Calculated properties

RPBE on r2SCAN geometries predicts that Nb migration by the interstitial mechanism in RuSi (Pm-3m) (remark: not checked against measurements) has an energy of the true interstitial above the lowest form, where it takes a host atom's site of 1.56 eV.
optB86b-vdW on r2SCAN geometries gives Ta migration by the interstitial mechanism in V2N (P-31m) (remark: not checked against measurements) an energy of the true interstitial above the lowest form, where it takes a host atom's site of 1.01 eV.